First-principles data

cubic yttrium(III) oxide [Ia-3], complex formed by a fluorine substitutional on oxygen and a germanium substitutional on yttrium, charge -1, spin 1/2, on the Y site with 6 O at a mean 2.28 Å, about C1 symmetry, nucleus: O with 3 Y at 2.18 to 2.20 Å, 3.18 Å from the atom with the most spin / r²SCAN on HSE06 geometries (remark: in a test radical the isotropic part was over 25% off the all-electron value) / isotropic ¹⁷O hyperfine coupling a -12.6 MHz / axial ¹⁷O hyperfine coupling b (A∥ = a + 2b) -2.92 MHz
4H-silicon carbide, complex formed by a chlorine substitutional on carbon and a gallium substitutional on silicon, 4H polytype, charge -2, C1 symmetry, atom: the defect's Cl, with 3 Si and 1 Ga as neighbours / HSE06 at r²SCAN's lattice / single-atom (Einstein) wavenumber (stiffest axis, with all other atoms held) 329 cm-1
gas-phase protolysis of the aluminum complex Al(CH3CH(CH3)O)(CH3)2 by HBr to give Al(CH3CH(CH3)O)(CH3)Br + CH4 / ωB97M-V//ωB97X-D3(BJ) / Eckart tunneling factor at the highest transition state (100 °C) 1.2 / Eckart tunneling factor at the highest transition state (200 °C) 1.1 / Eckart tunneling factor at the highest transition state (300 °C) 1.1 / Eckart tunneling factor at the highest transition state (400 °C) 1.1
Mn substituting for Ti at the coincidence interface of C54 TiSi2(001) with Ti-terminated TiN(111), one solute per 1.38 nm² of interface, 7:19 surface-cell match, rotation angle 4.2°, TiN under -3.1% and -3.6% in-plane strain, a shortest, c longest / RPBE (remark: not checked against measurements; an idealized interface, with no sites tried inside the TiN; the host has moments that may be an artifact; the interface was relaxed in a higher electronic state) / segregation energy from a substitutional site in bulk TiSi2 (negative if bound) (most stable site) -0.87 eV